Computed values

With r2SCAN ΔSCF on r2SCAN+rVV10 geometries, we obtain for a surface Mg atom (bonded to 5 O, and to O of the adsorbate; 0.1 Å above the adsorbate-free surface's top heavy atom; one of 2 alike) beside intact adsorbed MoO2Cl2 on clean MgO(100) (areal coverage of 0.71 per square nanometer) (remark: its lab check passed, but had no case like this; a bond of the surface opens) a binding energy offset of the magnesium 2p3/2 photoemission peak from the substrate's own peak of 0.70 eV, a Mg 2p3/2 BE shift from the substrate line (initial-state part only) of 0.57 eV and a ΔBE_final(Mg 2p3/2) vs. substrate peak of 0.13 eV.